First-principles data

We ran PBE on rhombohedral Co$_{4}$Al$_{3}$Si in R3, no. 146 (+1.6% biaxial strain in the (0001) plane) and found that its magnetization M is 0.22 Bohr magnetons per atom.